Simulation summary

| Formula | Symmetry | Theory | Remark | Enthalpy of formation [eV atom⁻¹] |
|---|---|---|---|---|
| SnPb3Se2Te2 | Fmm2 | r2SCAN+rVV10+SOC | - | -0.42 |
| ScBiSe | P4/nmm | PET-OMAD-S (machine-learned potential) | - | -1.07 |
| BaHfAs2O8 | C2/m | mBEEF | doubtful: it includes the strain energy of another functional's geometry | -2.53 |
| La2PSe | C2/c | DFT-r2SCAN | - | -2.12 |
| Ba2LaTaO6 | C2/m | SCAN | doubtful: it includes the strain energy of another functional's geometry | -3.44 |
| Sc4HfN5 | Immm | PET-OMAD-S (machine-learned potential) | - | -2.13 |
| Ba3Sc4O9 | R-3m | r2SCAN+D3(BJ)-ATM | - | -3.58 |
| MgPtAgGa | F-43m | r2SCAN+SOC | doubtful: it includes the strain energy of another functional's geometry | -0.45 |